DFT results

formula & case & method & remark & calculated band center of the As p-derived in-gap state above the valence band edge [eV] & calculated lowest energy of the As-derived p level in the gap, relative to the valence band maximum [eV] & calculated maximum energy of the As p level in the gap above the VBM [eV] & in-gap As p-level filling [%] & As-atom weight of the As p gap level [%] \\
\hline
GaN (hexagonal, P63mc) with 6.25% As occupancy on the N site (2.7×10²¹ cm⁻³) & regularly spaced neutral dopants, constrained to the pristine r2SCAN cell, no SO coupling & TASK on r²SCAN geometries & not checked against measurements; the valence band edge is ill-defined & 0.53 & -0.11 & 1.23 & 100 & 29 \\